Calculated properties

RuOsTe4 (P2/m), neutral Os interstitial, 24-atom cell by DFT (r2SCAN) => max. displacement of host atoms 2.537 angstrom
TlScGeCl<sub>6</sub>, (11-20)-oriented film, about 10 Å thick (on the ordered crystal's own axes), with I for the outermost Cl by vdW-DF3-opt2 => EA 3.9 eV